Q: What does HSE06 give for a (100) surface slab of PdCu3 (≈7-Å-thick layer)?
A: The work function Φ is 4.6 eV.

Task: estimate the PBEsol+SOC result for the (001) face of Ce2Ni2Sn (Immm) (d_slab = 3.9 Å).
Answer: work function Φ 2.4 eV

Q: What does BEEF-vdW give for the (001) face of Au3Cu2 (C2/m) (d_slab = 4.5 Å) (remark: doubtful: the k-mesh, or the interpolation on it, may be too coarse)?
A: The work function Φ is 4.8 eV.

Q: What does r2SCAN give for the (11-20) surface of HgZn4Te5 (R3m) (8.7 Å film)?
A: The ionisation energy is 5.4 eV.